{"compound": "L12 trinickel silicide", "system": "+2% isotropic strain within the (001) plane", "method": "AM05", "remark": "without LO-TO splitting", "highest-frequency Γ mode without LO–TO splitting [cm-1]": 322}
{"compound": "ZnCaCl4", "system": "2D sheet", "method": "MACE-MPA-0 (machine-learned potential)", "remark": "without LO-TO splitting", "highest-frequency Γ mode without LO–TO splitting [cm-1]": 280}
{"compound": "ordered HgS0.5Se0.5", "space_group": "R3m, No. 160", "method": "PBE", "cell volume per atom [Å³/atom]": 29}
{"compound": "palladium thiophosphate", "space_group": "P-3m1, No. 164", "system": "-1.5% isotropic strain within the (0001) plane", "method": "rev-vdW-DF2", "electron band mass [m₀]": 1.00}
{"compound": "YLuSi2O7", "space_group": "C2", "method": "vdW-DF2", "electron band mass [m₀]": 0.51}
{"compound": "niobium(V) oxide", "space_group": "P2/m, No. 10", "method": "HSE06@PBE", "theoretical minimum direct band gap [eV]": 4.276, "measured": "Nb2O5 (orthorhombic, Pbam): band gap = 3.5 eV"}
{"compound": "SrHfS3", "space_group": "Pm-3m", "method": "LAK", "c44 [GPa]": 33.58, "Poisson's ratio from the Hill-averaged bulk and shear moduli": 0.281, "longitudinal wave speed cL in a polycrystal [km s⁻¹]": 5.349, "transverse wave speed cT in a polycrystalline solid [km s⁻¹]": 2.954, "θD from the mean sound velocity [K]": 336.2}
{"compound": "tantalum diselenide", "space_group": "R-3m, No. 166", "method": "LDA (VWN)", "DOS within ~0.2 eV of EF [states/eV per atom]": 0.533, "mean carrier speed at the Fermi energy [10⁵ m/s]": 5.283}